Calculated properties

* Ta2Cu3Tl3S8 (space group C2, no. 5): r2SCAN+rVV10 and r2SCAN stiffness matrix element C44 5.9 GPa, stiffness matrix element C55 12.0 GPa, stiffness matrix element C66 13.8 GPa, stiffness matrix element C15 -0.7 GPa, stiffness matrix element C25 -1.7 GPa, stiffness matrix element C35 2.6 GPa